crystal & symmetry & theory & theoretical largest gap near EF [eV] & theoretical electronic gap between occupied and empty levels [eV] \\
\hline
trigonal AlGa7Se5S3 & P3m1 & HSE06+D3(BJ) & 1.967 & 1.967 \\